Calculated properties

crystal, symmetry, functional, remark, ΔEf [eV/atom]
Pb2Si3Ge5, "Imm2, orthorhombic", PET-OMAD-S (machine-learned potential), -, 0.16
La8As3NS3, "R-3m, rhombohedral", PBEsol, -, -1.66
Ti8AlSb2, "C2/m, monoclinic", HSE06, doubtful: it includes the strain energy of another functional's geometry, -0.34
YPt2Al, "P6_3/mmc, hexagonal", GAM, doubtful: it includes the strain energy of another functional's geometry, -0.75